Calculated properties

## TiCu2Al (Fm-3m), Fe substituting for Ti, 1 in 8
DFT (r2SCAN) results
substitution energy: 1.37 eV

## monoclinic InMnI3 (C2/m), (110) surface plane, 8.5 Å thick film
DFT (PBEsol) results
remark: not the ground state
total magnetic moment per atom: 1.00 μB/atom

## Cu3Au-type PdCu3, Sc on the Pd site (Sc_Pd), 1/8 substitution
r²SCAN+SOC results
substitution energy: 0.01 eV

## orthorhombic LaY2IrO7 (Cmcm)
hybrid DFT (HSE06) results
total magnetic moment per atom: 0.18 μB/atom

## Mg3La3PdIn2, thin film exposing the (10-10) face, ca. 13 Å thick, in the ordered crystal's own setting
DFT (PBEsol) results
E_vac − E_F: 3.08 eV

## monoclinic Mg6InGa5 (C2/m), (010) surface plane, 12.9 Å thick film
hybrid DFT (HSE06) results
E_vac − E_F: 3.85 eV

## tetragonal IrRh2Zn (I4/mmm), (100) surface plane, 5.7 Å thick film
optPBE-vdW results
DOS within ~0.2 eV of E_F: 1.538 states/eV per atom

## Sn2Si3C2Ge3 (C2), Fe substituting for Sn, 1 in 6
r²SCAN+rVV10 results
total magnetic moment per cell: 2 μB
maximum site-projected spin moment: 2.459 μB

## UIrSi3 (I4mm), (100) surface, 8.2 Å film
DFT (r2SCAN) results
DOS within ~0.2 eV of E_F: 0.587 states/eV per atom
spin polarization P close to the Fermi level: 43.36 %
maximum site-projected spin moment: 2.480 μB

## InGa7TeSe7 (P3m1), neutral Ga vacancy (site 2 of 7), 48-atom cell, from the pure elements
rVV10 results
energy of formation: 1.94 eV

## Nb8Pd, thin film exposing the (001) face, ~14 Å slab cut parallel to the {110} planes of the cubic parent structure
PBEsol+DMFT results
theoretical bandgap: 0.00 eV

## monoclinic Sc4Sb2PS (P2/m), neutral Sc-site vacancy (V_Sc) (next to 2 P, 1 S and 3 Sb), 32-site supercell
DFT (r2SCAN) results
average outward movement of the atoms coordinating the defect site: -0.010 Å
largest atomic shift in the host crystal: 0.150 Å

## D022 NbAl3 (I4/mmm), Pd substituting for Nb, 1 in 9
MS2 results
remark: doubtful: it includes the strain energy of another functional's geometry
substitution energy: 0.72 eV

## tetragonal Cs3Ag2Cl3Br2 (I4/mmm), (100) surface plane, 5.1 Å thick film
DFT (LDA) results
remark: doubtful: it includes the strain energy of another functional's geometry
surface energy: 0.21 J/m²

## monoclinic V5Ru2 (C2/m), (100) surface plane, 4.6 Å thick film
DFT (PBEsol) results
DOS within ~0.2 eV of E_F: 1.513 states/eV per atom

## rhombohedral NaSr3RuO6 (R-3c), neutral Na-site vacancy (V_Na), 44-site supercell
DFT (r2SCAN) results
remark: not the ground state
theoretical largest gap near E_F: 1.026 eV
theoretical energy gap between occupied and unoccupied states: 0.000 eV

## TaC (P63/mmc), Mo substituting for Ta, 1 in 18
MACE-MPA-0 (machine-learned potential) results
substitution energy: 0.40 eV

## tetragonal RuCo2CuAl4 (I4/mmm), (100) surface plane, 5.9 Å thick film
hybrid DFT (HSE06) results
total magnetic moment per atom: 0.32 μB/atom

## Ga5Al3P8 (Cm), neutral Ga vacancy (site 1 of 5), 32-atom cell
HISS results
remark: doubtful: the moment doesn't fit the electron count, so bands are partly filled on this k-mesh
theoretical largest gap near E_F: 1.121 eV
theoretical energy gap between occupied and unoccupied states: 0.000 eV
total magnetic moment per cell: 1.5 μB
maximum site-projected spin moment: 0.438 μB

## 4H-SiC (P6_3mc), Ni on the Si site (Ni_Si) (site 1 of 2), 6.25% Ni doping
hybrid DFT (HSE06) results
theoretical largest gap near E_F: 1.068 eV
theoretical energy gap between occupied and unoccupied states: 0.000 eV
observed: undoped SiC (4H, P63mc): band gap 3.26 eV (below 5 K)

## tetragonal WMo3Ge5Si3 (P4mm), neutral Si-on-Mo antisite defect (Si_Mo) (next to 9 Ge and 1 Si), 48-atom cell, chemical potentials of the pure elements
DFT (r2SCAN) results
energy of formation: 4.76 eV

## BaSrAg2Te2F2 (P4mm), Pb substituting for Sr, 1 in 4
hybrid DFT (HSE06) results
theoretical largest gap near E_F: 2.075 eV
theoretical energy gap between occupied and unoccupied states: 2.075 eV

## cubic AcOH (F-43m), S on the O site (S_O), 1/8 substitution
DFT (r2SCAN) results
unit cell dimension a: 6.005 Å
mean dopant-site bond length (CN = 4): 2.767 Å
ΔV/V (per-atom volumes): 5.399 %

## rhombohedral Mo2AlC (R3m), (11-20) surface plane, 9.0 Å thick film
r²SCAN+SOC results
DOS within ~0.2 eV of E_F: 0.710 states/eV per atom

## tetragonal Mg5AgSn4 (P4/mmm), neutral H interstitial (H_i), 40-atom cell, chemical potentials of the pure elements
DFT (PBEsol) results
energy of formation: 0.56 eV

## Fr2PtI6, thin film exposing the (111) face, approximately 13 Å thick, indexed in the ordered unit cell, with Cs on the outermost Fr sites
HSE12 results
theoretical bandgap: 1.83 eV

## Au2Sn (I4/mmm), (101) surface, 10.2 Å film
DFT (r2SCAN) results
average nearest-neighbor distance ⟨d_NN⟩: 2.782 Å
film thickness t from the outermost nuclear positions: 8.653 Å
shortest interatomic contact: 2.729 Å

## cubic VMnAl2 (F-43m), (110) surface plane, 8.3 Å thick film
DFT (LDA) results
remark: doubtful: it includes the strain energy of another functional's geometry
surface energy: 2.70 J/m²

## tetragonal BaSr2Zn (P4mm), (110) surface plane, 8.5 Å thick film
hybrid DFT (HSE06) results
E_vac − E_F: 2.57 eV

## triclinic Ni3Si4 (P-1), neutral Ni-site vacancy (V_Ni) (10-fold site), in the nickel-rich limit, using a cell of 35 atoms
hybrid DFT (HSE06) results
remark: doubtful: it includes the strain energy of another functional's geometry
energy of formation: 1.81 eV

## orthorhombic SrO2 (Immm), (010) surface plane, 10.9 Å thick film
MACE-MPA-0 (machine-learned potential) results
surface energy: 0.91 J/m²

## monoclinic CdZn2S3 (Cc)
hybrid DFT (HSE06) results
theoretical min. direct gap: 2.838 eV